Calculated properties

We ran LAK on r2SCAN geometries on a Ga atom (bonded to 4 O; to 5 O without the defect; 2.24 Å from the defect) at an O vacancy (charge +2; the missing O was bonded to 3 In and 1 Ga; nearest metals In at 2.2 Å, Ga at 2.2 Å, In at 2.4 Å, In at 2.9 Å and Zn at 3.5 Å) in am-InGaZnO₄ (remark: such values missed their lab check; a learned potential made the glass) and found that its quadrupole interaction constant C_Q of the ⁷¹Ga nucleus is 7.3 MHz.
When a Ga atom (bonded to 4 O; 3.69 Å from the defect) at an O vacancy holding one H (charge +1; as H on metal; the missing O was bonded to 3 Ga; nearest metals Ga at 1.8 Å, Ga at 2.0 Å, Ga at 2.3 Å, Ga at 3.1 Å and Ga at 3.2 Å) in am-Ga₂O₃ is calculated with LAK on r2SCAN geometries (remark: such values missed their lab check; a learned potential made the glass), the quadrupole interaction constant C_Q of the ⁷¹Ga nucleus is -16.5 MHz.